PBEsol predicts that chemical (antisite) disorder in dizirconium silicide (Zr2Si) (I4/mcm) (long-range atomic order 0.74, ordered limit 1, random limit 0) has a root mean square deviation (RMSD) of atomic positions from the lattice sites of 0.30 angstrom and a maximum principal strain of any cell against the equal-volume ideal crystal, uncertainty up to 2 percentage points of 0.7 %.

PBEsol gives randomly distributed substitutional Sn on W sites in wolfram (W) (Im-3m) (N_defects/N_sites = 6.0/100) a root mean square deviation (RMSD) of atomic positions from the lattice sites of 0.05 angstrom and a maximum principal strain of any cell against the equal-volume ideal crystal, uncertainty up to 2 percentage points of 0.1 %.

PBEsol predicts that randomly distributed substitutional Ir on Ru sites in ruthenium metal (Ru) (P63/mmc) (N_defects/N_sites = 25.0/100) has a root mean square deviation (RMSD) of atomic positions from the lattice sites of 0.02 angstrom and a maximum principal strain of any cell against the equal-volume ideal crystal, uncertainty up to 2 percentage points of 0.2 %.

PBEsol predicts that randomly distributed substitutional Nb on Al sites in copper dialuminide (CuAl2) (I4/mcm) (6.2 defects per 100 lattice sites, i.e. 9% of the Al sublattice) has a root mean square deviation (RMSD) of atomic positions from the lattice sites of 0.18 angstrom and a maximum principal strain of any cell against the equal-volume ideal crystal, uncertainty up to 2 percentage points of 1.6 %.

PBEsol gives randomly placed Sb atoms on Si sites in CoSi2 (Fm-3m) (12.1 per 100 lattice sites, or 18% of the Si sites) a root mean square deviation (RMSD) of atomic positions from the lattice sites of 0.15 angstrom and a maximum principal strain of any cell against the equal-volume ideal crystal, uncertainty up to 2 percentage points of 0.9 %.

PBEsol gives randomly distributed substitutional B on Al sites in nickel monoaluminide (NiAl) (Pm-3m) (11.8 defects per 100 lattice sites, i.e. 24% of the Al sublattice) (remark: the lattice partly rebuilt itself on relaxing; not fully relaxed) a root mean square deviation (RMSD) of atomic positions from the lattice sites of 0.42 angstrom and a maximum principal strain of any cell against the equal-volume ideal crystal, uncertainty up to 2 percentage points of 2.1 %.

PBEsol predicts that N atoms randomly occupying interstitial sites in AlIr (Pm-3m) (6.1 defects/100 lattice sites, MLIP-chosen starting site) (remark: the interstitials may not be on their most stable site; many interstitials left their starting site) has a root mean square deviation (RMSD) of atomic positions from the lattice sites of 0.19 angstrom, a maximum principal strain of any cell against the equal-volume ideal crystal, uncertainty up to 2 percentage points of 1.4 %, a mean coordination number (CN) of an interstitial with Al atoms of 2.6 and a mean coordination number (CN) of an interstitial with Ir atoms of 2.1.

PBEsol gives randomly distributed substitutional N on Rh sites in rhodium monosilicide (RhSi) (Pnma) (6.0 defects per 100 lattice sites, i.e. 12% of the Rh sublattice) (remark: many defects may have changed form on relaxing) a root mean square deviation (RMSD) of atomic positions from the lattice sites of 0.32 angstrom and a maximum principal strain of any cell against the equal-volume ideal crystal, uncertainty up to 2 percentage points of 0.3 %.